Gd3CoNi (C2/m) by DFT (r2SCAN) => states at the Fermi level 0.79 per eV per atom